Computed values

compound  space group  system  functional  remark  formation energy per atom [eV per atom]  experiment
cubic Sn₄TeSe₃  Pm-3m, #221  -  LDA  -  -0.41  -
orthorhombic Cd₂Hg₄Zn₆Te₃Se₉  Fmm2, #42  -  N12  doubtful: it includes the strain energy of another functional's geometry  -0.40  -
monoclinic AsP₃  Cm, #8  -  rVV10  -  0.06  -
tetragonal Sr₂AgGa  P4/mmm, #123  -  HSE  doubtful: it includes the strain energy of another functional's geometry  -0.26  -
CaMgY2O8  Cm  -  MACE-MPA-0 (machine-learned potential)  -  -2.46  -
orthorhombic Sn₂S₃Te  Pmc2₁, #26  nanosheet, 1 layer thick  r2SCAN+D3(BJ)  -  -0.37  -
cubic TiPdNiGa  F-43m, #216  -  HSE  doubtful: it includes the strain energy of another functional's geometry  -0.65  -
hexagonal NbCr₆Ge₆  P6/mmm, #191  -  MACE-MPA-0 (machine-learned potential)  -  -0.08  -
cubic W₃Cr  Fm-3m, #225  -  SevenNet-l3i5 (machine-learned potential)  -  0.07  -
orthorhombic Sn₄Cd₄S₄TeSe₃  Fmm2, #42  -  r²SCAN  -  -0.49  -
orthorhombic iron disilicide  -  -  SevenNet-0 (machine-learned potential)  -  -0.49  formation enthalpy -81.9 kJ/mol
monoclinic Y₄NiPd₃Si₂  Cm, #8  -  MS-B86bl  doubtful: it includes the strain energy of another functional's geometry  -0.84  -
tetragonal VPt₈  I4/mmm, #139  -  r²SCAN  -  -0.29  -
tetragonal SrPdAl₃  I4mm, #107  -  optB88-vdW  doubtful: it includes the strain energy of another functional's geometry  -0.61  -
tetragonal Pd₄AuZn₅  P4/mmm, #123  -  r²SCAN  -  -0.52  -
rhombohedral Cs₄ZnAs₂  R-3m, #166  -  PET-OMat-S (machine-learned potential)  -  -0.45  -
tetragonal Ti₈Zn  I4/mmm, #139  -  vdW-DF2  doubtful: it includes the strain energy of another functional's geometry  0.00  -
NaLiRu2O6  C2  -  N12  -  -1.12  -
Ti2Ta2NbRu5  P4/mmm  -  GGA-PBEsol  -  -0.47  -
tetragonal YCo₂Si₂  I4/mmm, #139  -  r²SCAN  -  -0.79  -
orthorhombic AgBC₄P₂N₂  Cmm2, #35  -  GGA-PBEsol  -  0.68  -
monoclinic Ba₄Ge₂O  P2₁/m, #11  -  SCAN+rVV10  doubtful: it includes the strain energy of another functional's geometry  -1.20  -
monoclinic Cu₂Sb₂SeSTe₂  P2/m, #10  -  MACE-MPA-0+D3(BJ) (machine-learned potential)  -  -0.12  -
monoclinic Sb₂AsTeSe  C2/m, #12  -  r²SCAN  doubtful: it includes the strain energy of another functional's geometry  -0.10  -
trigonal LaRh₂O₆  P-31m, #162  -  GGA-PBEsol  -  -1.47  -
monoclinic Nb₃VMo₂Al₂  C2, #5  -  r²SCAN  -  -0.23  -
triclinic Mg₄Pb₄Te₃SSe₄  P1, #1  -  GGA-PBEsol  -  -0.75  -
Sr2SnO4  P42/ncm  -  LAK  doubtful: it includes the strain energy of another functional's geometry  -2.70  -
pyrite-type palladium pernitride  -  -  WC  doubtful: it includes the strain energy of another functional's geometry  0.39  -
hexagonal CaC₁₂  P6/mmm, #191  -  PET-OMat-S (machine-learned potential)  doubtful: it includes the strain energy of another functional's geometry  -0.11  -
orthorhombic Y₂ScAu  Imm2, #44  -  LDA  doubtful: it includes the strain energy of another functional's geometry  -0.41  -
tetragonal CsRbH₂Br₄  I422, #97  -  PET-OMat-S (machine-learned potential)  -  -1.17  -